Crystal & System & Functional & Remark & Polarization switching barrier [meV per formula unit] & ΔE between final and initial polarization states, E$_{final}$ − E$_{initial}$, with dopants kept on their original sites [meV per formula unit] & Spontaneous polarisation along c, taken as half the switched charge [μC/cm²] \\
\hline
wurtzite AlN with Mg on 4.17% of the cation sites and Ta on 2.08% of the cation sites & stress-free, one quasi-random Al45Mg2TaN48 cell, uniform polarization reversal through the layered hexagonal structure & DFT-r2SCAN & not checked against measurements & 202.2 & 1.1 & 132.3 \\